DFT (r2SCAN) run on Os₃Ga₂Ge₃ [No. 118] finished: calculated bandgap = 0.90 eV
DFT (r2SCAN) run on Y₂Ru₃Ir(022̄1) [No. 166] finished: electron work function = 3.71 eV
a learned potential, on slabs that it relaxed and DFT didn't run on LiCuO2 [P-1] finished: area-weighted surface energy of the Wulff shape (MLIP-relaxed slabs, no DFT relaxation) = 0.85 J/m^2, Wulff area fraction of the main facet family from slabs relaxed with a machine-learning potential but not with DFT = 32 %, Wulff shape flatness (MLIP-relaxed slabs, no DFT relaxation) = 1.87, elongation of the Wulff polyhedron based on surface slabs relaxed by a machine-learned force field instead of DFT = 1.66, ECS sphericity from MLFF-relaxed slabs without DFT relaxation = 0.76
r2SCAN+rVV10 run on TlCuSc₂S₄ [No. 10] finished: bulk modulus B_0 = 68 GPa
hybrid DFT (HSE06) run on TlBa₂₂BiTh₈S₅₆ [No. 8] finished: calculated bandgap = 2.31 eV
DFT (r2SCAN) run on Zn4PS2Br [I-4], (100) surface finished: surface energy γ = 0.81 J/m^2
derived from HSE06, and from the study of self-trapping (r2SCAN, with the carrier's self-interaction removed), with any spin-orbit correction run on NaCaBiMoO₆ [No. 4] finished: calculated bandgap with any SOC correction, minus the depth of the electron polaron level = 1.48 eV
r2SCAN+rVV10 run on CaGa2Sb2 [R-3m] finished: lowest antisite pair formation energy = 1.58 eV